When tetragonal Ta3Mn4Al intermetallic (P4/mmm) is calculated with r²SCAN, the bulk modulus is 175 GPa.
We ran r²SCAN on orthorhombic Rh5PdGa6 intermetallic (Immm) and found that its mean interband ε2 from 800 to 2500 nm is 25.
When cubic Ba3Ir4In4 intermetallic (I-43m) is calculated with r²SCAN, the absorption of a small sphere in water (400 to 700 nm) is 19 μm²/μm³ and the absorption of a small sphere in water (700 to 1350 nm) is 7.7 μm²/μm³.
We ran r²SCAN on orthorhombic LiLaGe2 (lithium lanthanum germanide) (Pnma) and found that its resistivity times mean free path along worst axis is 73.7 ×10⁻¹⁶ Ω m².
We ran r2SCAN+U on monoclinic CoV2F9 (cobalt vanadium fluoride) (C2) and found that its density is 3.20 g/cm³.
We ran r2SCAN+rVV10 on tetragonal Bi2Sr5OS (P4/mmm) and found that its mean Bader basin volume (Sr) is 20.6 Å³, its mean Bader basin volume (Bi) is 56.7 Å³, its mean Bader basin volume (O) is 17.1 Å³ and its mean Bader basin volume (S) is 46.1 Å³.
When tetragonal Rb5RuO4 (rubidium ruthenium oxide) (P4/nmm) is calculated with HSE06, the calculated least direct gap is 0.19 eV.
We ran r²SCAN on orthorhombic Sc3NiSi2 (scandium nickel silicide) (Pnma) and found that its elastic constant (C44) is 79.0 GPa, its elastic constant (C55) is 54.4 GPa and its elastic constant (C66) is 80.3 GPa.